## tetragonal Pd5FeAs [P4/mmm, tetragonal]
r2SCAN meta-GGA results
remark: metallic, and in good metals electrons carry most of the heat
ratio of bulk modulus to shear modulus: 2.57
longitudinal speed of sound: 5.04 km/s
transverse wave speed cT: 2.55 km/s
average speed of sound: 2.86 km/s
Debye temperature θD: 343 K
amorphous limit of the lattice thermal conductivity: 0.92 W/m-K

## tetragonal CuSrAs2 [I4/mmm, tetragonal]
r2SCAN meta-GGA results
Sr 4d partial density of states at the Fermi level per eV per Sr atom: 0.25
Cu 3d partial density of states at the Fermi level per eV per Cu atom: 0.38
As 4s partial density of states at the Fermi level per eV per As atom: 0.027
As 4p partial density of states at the Fermi level per eV per As atom: 0.64

## rhombohedral Au12Cu5Sr2 [R-3m, rhombohedral]
r2SCAN meta-GGA results
EFG tensor eigenvalue Vzz for Sr: 4.85 ×10²¹ V/m²
asymmetry parameter η of the Sr EFG tensor: 0.00
unsigned quadrupole coupling constant (QCC) of Sr: 35.8 MHz
highest nuclear quadrupole resonance frequency of strontium: 5.96 MHz

## rhombohedral Co7ScLa12 [R-3, rhombohedral]
r2SCAN meta-GGA results
occupation n_5d per La atom: 2.3
occupied La 5d band centre relative to EF: -1.60 eV
occupation n_4f per La atom: 0.2
occupied La 4f band centre relative to EF: -1.38 eV
occupation n_3d per Sc atom: 1.9
occupied Sc 3d band centre relative to EF: -1.98 eV

## orthorhombic AlAg4Ca [Cmmm, orthorhombic]
r2SCAN meta-GGA results
plasma frequency: 6.59 eV
rms band velocity at the Fermi level: 9.14 ×10⁵ m/s
λ × ρ0: 11.3 ×10⁻¹⁶ Ω m²
ωp,min: 5.36 eV
maximum Drude plasma frequency: 7.39 eV
figure of merit ρλ along the optimal transport axis: 9.24 ×10⁻¹⁶ Ω m²

## rhombohedral potassium tetrabromogallate [R3c, rhombohedral]
r2SCAN+rVV10 results
m* of holes parallel to the (001) plane: 13 m_e
hole effective mass along c: 9.0 m_e

## LuThPt2 [Amm2]
r2SCAN meta-GGA results
mean Bader charge on lutetium atoms: 1.71 e
mean Bader charge on thorium atoms: 1.80 e
mean Bader charge on platinum atoms: -1.75 e

## tetragonal InAg2TlTe4 [I-4, tetragonal]
r2SCAN+rVV10 results
D(EF) with spin-orbit interaction: 0.009 per eV per atom

## tetragonal Mn2WTi3 [P4/mmm, tetragonal]
r2SCAN meta-GGA results
D(EF) with spin-orbit interaction: 1.09 per eV per atom
cohesive energy including spin-orbit coupling: 4.71 eV per atom

## monoclinic VKBrCl4 [C2/m, monoclinic]
r2SCAN+U+rVV10 results
nearest-neighbour V–Cl distance: 2.13 angstrom
nearest-neighbour V–Br distance: 2.53 angstrom
nearest-neighbour K–Cl distance: 3.10 angstrom

## BaMg9Zn2 [I41/amd]
r2SCAN meta-GGA results
volume per atom: 23.6 A^3/atom

## orthorhombic In3Rh4La2 [Cmce, orthorhombic]
r2SCAN meta-GGA results
ε″ (interband, 3 eV): 14
ε″ (interband, 5 eV): 7.9

## Sc3AuGa2 [P4/mmm]
r2SCAN meta-GGA results
elastic constant C11: 118 GPa
elastic constant C12: 85.8 GPa
elastic constant C13: 76.6 GPa
elastic constant C33: 121 GPa
elastic constant C44: 62.4 GPa
elastic constant C66: 55.1 GPa

## monoclinic AlSr2H7 [C2/c, monoclinic]
r2SCAN meta-GGA results
nearest-neighbour Al–H distance: 1.71 angstrom
nearest-neighbour Sr–H distance: 2.42 angstrom

## monoclinic silicon diselenide [P2_1/c, monoclinic]
r2SCAN+rVV10 results
elastic constant C11: 22.4 GPa
elastic constant C12: 11.4 GPa
elastic constant C13: 4.4 GPa
elastic constant C22: 24.0 GPa
elastic constant C23: 14.7 GPa
elastic constant C33: 62.6 GPa

## Ti2Pd3Au [P4mm]
r2SCAN meta-GGA results
nearest-neighbour Ti–Pd distance: 2.66 angstrom
dNN(Pd–Pd): 2.71 angstrom
nearest-neighbour Pd–Au distance: 2.75 angstrom

## rhombohedral Sn5Pt5Zr4Sc [R3m, rhombohedral], 119Sn Mössbauer spectrum
r2SCAN meta-GGA results
average isomer shift relative to CaSnO3 or SnO2: 1.51 mm/s

## orthorhombic Ru2FeTa3 [Cmmm, orthorhombic]
r2SCAN+SOC results
magnetocrystalline anisotropy energy per unit volume: 0.86 MJ/m³
magnetic anisotropy ΔE: 0.50 meV per magnetic atom
magnetic anisotropy field HK: 8.0 T
magnetic hardness parameter κ: 3.85
theoretical (BH)_max: 15 kJ/m³
spin-only saturation magnetization μ₀M_s: 0.27 T

## tetragonal Pt3NiCa2Ge4 [P-4m2, tetragonal]
r2SCAN meta-GGA results
K0: 116 GPa

## monoclinic UCrRbO6 [P2_1/c, monoclinic]
r2SCAN+U results
hole effective mass along [010]: 19 m_e

## MnNi2AgN [P4/mmm]
r2SCAN meta-GGA results
ρ × λ (worst axis): 38.1 ×10⁻¹⁶ Ω m²

## Pd9CuAl2 [P4/mmm]
r2SCAN meta-GGA results
g(EF): 0.90 per eV per atom

## monoclinic Ta2BaN4 [Cc, monoclinic]
r2SCAN meta-GGA results
elastic constant C44: 32.9 GPa
elastic constant C55: 32.9 GPa
elastic constant C66: 25.3 GPa
elastic constant C15: 4.8 GPa
elastic constant C25: -3.7 GPa
elastic constant C35: -0.2 GPa

## tetragonal ordered Mg2.5Zn0.5Au2 [P4/mmm, tetragonal]
r2SCAN meta-GGA results
elastic constant C11: 105 GPa
elastic constant C12: 75.3 GPa
elastic constant C13: 73.1 GPa
elastic constant C33: 104 GPa
elastic constant C44: 57.2 GPa
elastic constant C66: 58.1 GPa